Computed values

free pair of neutral beryllium and osmium atoms, most stable electronic state found, E = 0 for the dissociated atoms | scalar-relativistic Hartree-Fock (remark: not checked against measurements) | pair potential V(r) at r = 0.45 Å 665.7 eV | pair potential V(r) at r = 0.5 Å 486.0 eV | pair potential V(r) at r = 0.6 Å 274.1 eV
clean (111) surface of copper, reaction HfCp(NMe2)3 → C11H22HfN3* + H* (by C-H scission; HfCp(NMe2)3 = (cyclopentadienyl)tris(dimethylamido)hafnium) at a full inhibitor layer of aniline (bound by aniline → C6H6N* + ½ H2; 5.4 per nm²), less one molecule per cell,, surface cell area 1.48 nm² | r2SCAN+rVV10 (remark: not checked against measurements; a product has no bond to the surface, and might desorb) | reaction energy from the separated reactants to the adsorbed products 0.09 eV
free pair of neutral phosphorus and gallium atoms, most stable electronic state found, E = 0 for the dissociated atoms | scalar-relativistic MP2 (remark: not checked against measurements) | pair potential V(r) at r = 0.2 Å 8831.4 eV | pair potential V(r) at r = 0.25 Å 5522.1 eV | pair potential V(r) at r = 0.3 Å 3591.7 eV | pair potential V(r) at r = 0.35 Å 2414.8 eV | pair potential V(r) at r = 0.4 Å 1687.6 eV | pair potential V(r) at r = 0.45 Å 1223.5 eV
zinc-blende BP [F-43m], interstitial W | DD-RSH-CAM | distance between W and its nearest neighbor B in the +2 charge state 2.07 Å | distance between W and its nearest neighbor B in the +1 charge state 2.05 Å | distance between W and its nearest neighbor B in the 0 charge state 2.07 Å
PtAl2 intermetallic [Fm-3m, No. 225], one O atom captured by the Al monovacancy, O with 3 Al neighbors, one Pt vacates its site to form the antisite Pt_Al, incl. vacancy formation, μ_O from the H2O/H2 couple, μ_Al from pure Al | r2SCAN+rVV10 on rescaled r2SCAN geometries (remark: not checked against measurements) | dissolution energy neglecting zero-point vibrations 2.19 eV | impurity solution energy after r2SCAN zero-point correction 1.96 eV
hydroxylated anatase TiO2(001) with 4.7 singly coordinated OH per nm², after adsorbing 6.2 HF per nm², 1.28 nm² supercell | r2SCAN+rVV10 (remark: a rebuilt layer, which a real surface needn't reach) | Q_Bader (mean) of added F bound to 2 Ti -0.74 e | average F–Ti bond length of added F bonded to 2 Ti 1.983 Å
Hacac(ads) on Ir(211), Hacac: acetylacetone (enol) | optB88-vdW//rev-vdW-DF2 (remark: the same calculation in rev-vdW-DF2 missed its lab check on binding energies) | harmonic-oscillator adsorption free energy at 10 Pa, 200 °C -0.79 eV | harmonic-oscillator adsorption free energy at 10 Pa, 300 °C -0.49 eV | harmonic-oscillator adsorption free energy at 10 Pa, 400 °C -0.20 eV
adsorbed Ta(HBr)(NH2)Br on ε-TaN(10-11) (N termination) | rev-vdW-DF2 | shortest Ta-N distance (adsorbate Ta, surface N) 1.99 Å | shortest adsorbate-surface Ta-Ta bond length 2.79 Å | shortest N-Ta distance (adsorbate N, surface Ta) 2.17 Å | length of the longest Ta-Br bond within the adsorbed species 2.84 Å | Br–H bond distance in the adsorbate 1.48 Å | Ta–N bond distance in the adsorbate 2.17 Å
interstitial O in amorphous In-Ga-O with an In/Ga atomic ratio of 2/1, at a site where it rests at charge 0 as a peroxide ion, with O bonded to In at 2.14 Å, In at 2.15 Å, and O bonded to In at 2.27 Å, In at 2.28 Å, In at 2.63 Å, Fermi level at the conduction band minimum, against ½O2 | HSE06 hybrid DFT (remark: a learned potential made the glass; not checked against measurements, and a related check on crystals missed; one site in one model; includes a lasting rearrangement of the glass) | energy required to form the defect in charge state 0 0.53 eV
low-density amorphous InGaZnO4 (4.75 g/cm³), H atom (neighbours Ga at 1.62 Å (which has 3 O), Zn at 1.88 Å (3 O); nearest O at 2.55 and 2.59 Å) at an O vacancy holding two H (charge 0; as two H on metals; the missing O was bonded to 2 In, 1 Ga and 1 Zn; nearest metals In at 2.0 Å, Ga at 2.3 Å, In at 2.5 Å, Zn at 2.5 Å and Zn at 3.4 Å) | r2SCAN meta-GGA (remark: such values missed their lab check, which had only other elements; a learned potential made the glass) | nuclear quadrupole coupling constant C_Q of ²H 0.067 MHz | asymmetry ηQ of the quadrupole coupling tensor 0.19
Ru_3 cluster on the clean wurtzite ZnO(10-10) surface, non-reacted adsorption configuration | rev-vdW-DF2 (remark: the same calculation in r2SCAN+rVV10 missed its lab check; the flat form isn't level) | energy of the heaped or upright form less the flat-lying form 0.71 eV
formation of CH2NH2* and H* from CH3NH2* on the Mo/N-terminated β-Mo2N(001) slab | rev-vdW-DF2 (remark: this method missed its lab check) | activation energy from the adsorbed reactant 0.83 eV | ETS relative to the gas-phase reactant -0.65 eV
B/Y co-doped rocksalt AlN with 12.5% B and 12.5% Y on the cation sites, σ = 0, single SQS configuration, Al36B6Y6N48 | r2SCAN+rVV10 (remark: the same calculation in HSE06 missed its lab check) | calculated bandgap energy (counting any defect levels) 3.22 eV
electron-induced dipolar dissociation of gaseous GeBr3 into Br⁻ and GeBr2⁺ | r2SCAN-D4//ωB97X-D3(BJ) (remark: not checked against measurements) | thermodynamic threshold (T = 0 K) 7.88 eV
chlorine incorporated in place of oxygen in an amorphous oxide of In, Ga and Zn in the atomic ratio 2:1:2, O site with Zn–O = 1.98 Å and In–O = 2.08, 2.09 Å before defect formation, EF = E_CBM, chemical potentials from ½Cl2 and ½O2 | HSE06 (relaxed in HSE06) (remark: a learned potential made the glass; not checked against measurements; one site in one model; the ion has left its site, so it's more like an interstitial near a neutral vacancy) | energy required to form the defect in charge state -1 2.10 eV
gas-phase dissociative electron attachment e⁻ + InBr3(OMe2) → InBr3⁻ + Me2O | B2GP-PLYP-D3(BJ)//ωB97X-D3(BJ) (remark: not checked against measurements) | thermodynamic threshold (T = 0 K) -1.41 eV
one Mo atom on free-standing monolayer h-BN with a four-atom hole (one B and its three neighbours) | r2SCAN+rVV10 (remark: not checked against measurements; the atom falls into the opening, which then holds it; leaving the opening costs more) | through-sheet diffusion barrier from where the atom lands 0.00 eV
4H-SiC, O substitutional on C adjacent to a N substitutional on C, ground-state structure at each charge state q | r2SCAN meta-GGA (remark: not checked against measurements) | lowest principal elastic dipole moment at charge +1 and EF = Ev (positive sign: defect expands the lattice) -14.6 eV | intermediate principal value of the elastic dipole tensor (positive = expansive) for charge state +1, Fermi level at the VBM -3.4 eV | largest principal value of the elastic dipole tensor in charge state +1 with the Fermi level at the VBM (positive for lattice expansion) 22.0 eV
amorphous oxide with a metal composition of In:Ga:Zn = 5:1:3, O atom (bonded to 2 In and 2 Zn; 3.32 Å from the defect) at an O vacancy (charge +2; the missing O was bonded to 2 In and 1 Zn; nearest metals Zn at 2.0 Å, In at 2.4 Å, In at 2.5 Å, In at 3.4 Å and In at 3.5 Å) | LAK on r2SCAN geometries (remark: such values missed their lab check; a learned potential made the glass) | ¹⁷O C_Q -2.22 MHz
amorphous Si3N4 with 4.3 NH2 and 4.3 NH per nm², butylamine adsorbed, 1.16 nm² cell | transition-state theory on rev-vdW-DF2//r2SCAN+rVV10 (remark: not checked against measurements; one patch of a glass that a learned potential made; the slab has a lower form) | Arrhenius parameter Ea of molecular desorption at 250 °C 0.68 eV | log10 of the rate coefficient for molecular desorption in s⁻¹ at 150 °C 10.4 | log10 of the rate coefficient for molecular desorption in s⁻¹ at 250 °C 11.9 | log10 of the rate coefficient for molecular desorption in s⁻¹ at 350 °C 12.9
Cu2O(100) slab with 5.6 bridge-bonded OH per nm² (native Cu oxide model), reaction Hacac → acac* + H* (by O-H scission; Hacac = acetylacetone (enol)), surface cell area 1.43 nm² | HSE06-D3(BJ)//r2SCAN+rVV10 (remark: r2SCAN+rVV10 missed its lab check on barriers) | activation barrier from the adsorbed state 1.03 eV | ΔETS (vs. separated reactants) 0.12 eV
Pb2ZrTiO6 (lead zirconium titanium oxide) [R3m, No. 160], Ge substitutional on Ti | r2SCAN meta-GGA | Bader charge on Ge for defect charge state q = 0 2.54 e
rutile TiO2 with 1 Er for Ti and 1 F for O in 8 formula units, lowest arrangement found, stress-free, space group Cm, the ideal rutile cell's axes a ≤ b | DFT (PBEsol) (remark: the same calculation in r2SCAN+rVV10 missed its lab check; undoped rutile TiO2 comes out much too soft) | ω_soft (E ∥ a) 172 cm^-1 | soft phonon frequency for polarization along b 172 cm^-1 | soft phonon frequency for polarization along c 124 cm^-1 | relative contribution of the soft mode to the lattice dielectric constant along a 0.59 | b-axis soft-mode contribution normalized to the b-axis ionic dielectric constant 0.59 | relative weight of the soft mode in the phonon part of the permittivity (E ∥ c) 0.18
ZB Al0.67Sc0.33N containing 4.17% gadolinium (cation basis), σ = 0, single SQS configuration, Al30Sc16Gd2N48 | r2SCAN+rVV10 (remark: not checked against measurements) | energy difference from the wurtzite phase, E − E_wurtzite 122.2 meV per formula unit